We ran PBE on a neutral Li interstitial in GaAlNAs (space group P3m1) (32-atom cell) and found that its largest host-atom relaxation distance is 0.163 Å.
We ran PBE+D3(BJ) on ZrTiSe3Te (space group Pm) and found that its volume is 23.5 Å^3/atom.
When InGaNAs (space group R3m) is calculated with LDA, the DOS near EF (about ±0.2 eV) is 0.101 states/eV per atom.
We ran SevenNet-l3i5 (machine-learned potential) on Sc2InGaO6 (space group R3) and found that its volume is 11.8 Å^3/atom.
When Na3CaLuSe4 (space group P-43m) is calculated with HSE06, the calculated maximum gap around the Fermi energy is 3.377 eV and the calculated occupied-unoccupied gap is 3.377 eV.
We ran r2SCAN on Ga on the Cd site (Ga_Cd) in ZnCdGeSiO6 (space group R3) (1 of 4 replaced) and found that its cell length a is 4.943 Å, its cell length c is 14.45 Å, its mean dopant–neighbour distance over the 6 closest atoms is 2.262 Å and its relative change in volume per atom is -0.220 %.
When Nb2Mo3 (space group C2/m) is calculated with r2SCAN, the DOS near EF (about ±0.2 eV) is 0.524 states/eV per atom.
We ran PBE+D3(BJ) on a 2D sheet of 4H-SnSe2 (space group P6_3mc) (3L) and found that its mean distance to the closest neighbouring atom is 2.731 Å, its geometric thickness (center to center of the outermost atoms) is 15.27 Å and its average interlayer distance d is 6.035 Å.
We ran PBEsol on In substituting for Sn (site 1 of 2) in Sn2GeSiO8 (space group Imm2) (1 in 8) and found that its cell length a is 6.468 Å, its lattice parameter b is 6.469 Å, its cell length c is 6.014 Å, its mean dopant–neighbour distance over the 6 closest atoms is 2.101 Å and its relative change in volume per atom is 0.717 %.
When the neutral Li vacancy (V_Li) (site 1 of 2) in Li2TaNbS6 (space group R3) (30-atom simulation cell, with respect to the elemental phases) is calculated with PBEsol, the energy of formation is 3.13 eV.
We ran PBEsol on Al3Ga3Sb2As4 (space group P3m1) (remark: doubtful: the cell and its end members may not have kept one structure) and found that its E_mix (ref. Ga3SbAs2 and Al3SbAs2, both P3m1) is 2.980 meV/atom.
We ran r2SCAN+D3(BJ)-ATM on Sn on the Ga site (Sn_Ga) (site 2 of 2) in In2GaSe3 (space group P1) (1 of 6 replaced) and found that its calculated maximum gap around the Fermi energy is 0.614 eV and its calculated occupied-unoccupied gap is 0.000 eV.
We ran PBE on the (100) surface of IrCuAl4 (space group I422) (12.2 Å film) and found that its DOS near EF (about ±0.2 eV) is 0.407 states/eV per atom.
We ran PBE on Pd substituting for Ni in C15 HfNi2 (space group Fd-3m) (1 in 16) and found that its DOS near EF (about ±0.4 eV) is 0.779 states/eV per atom.
When the (100) surface of SnSb (space group I-4m2) (t_film = 11.9 Å) is calculated with r2SCAN, the workfunction is 4.28 eV.
When the (010) surface of Li3AlGa2S3Se3 (space group Cm) (t_film = 5.5 Å) is calculated with LDA, the EA is 3.76 eV.
We ran MACE-MPA-0 (machine-learned potential) on As substituting for P in LaFe4P12 (space group Im-3) (1 in 24) and found that its ΔE_sub is 0.59 eV.
We ran LDA on the (010) surface of SnS (space group Pnma) (4.0 Å film) (remark: doubtful: it includes the strain energy of another functional's geometry) and found that its surface energy σ is 0.42 J m-2.
We ran PBEsol on the (001) surface of NaBiSe2 (space group Fd-3m) (t_film = 15.1 Å) and found that its calculated direct band gap is 1.512 eV.
When the (001) surface of rock salt InN (t_film = 7.0 Å) is calculated with r2SCAN, the DOS near EF (about ±0.2 eV) is 0.122 states/eV per atom.
We ran PBEsol on MgLa2TiO6 (space group P2_1/c) and found that its min. internuclear distance is 1.955 Å.
We ran PBE on the (001) surface of beta-RuP4 (space group P-1) (t_film = 11.6 Å) and found that its valence band maximum below the vacuum level is 4.94 eV.
When Zn on the Ga site (Zn_Ga) in A15 Mo3Ga (space group Pm-3n) (25% Zn doping) is calculated with r2SCAN, the DOS near EF (about ±0.4 eV) is 0.415 states/eV per atom.
When Ni6GaSi (space group P4/mmm) is calculated with revTPSS (remark: doubtful), the DOS near EF (about ±0.4 eV) is 0.725 states/eV per atom.